NiSiO3 (R-3, rhombohedral), -1.5% uniaxial strain along [0001] | DFT-PBEsol | net moment 0.40 μB/atom
ZrGeO4 (Cmmm) | N12 | lowest optical phonon at the zone centre (negative if imaginary) 137.3 cm⁻¹ | mean electronic relative permittivity 4.670 | long-wavelength refractive index (mean over directions) 2.161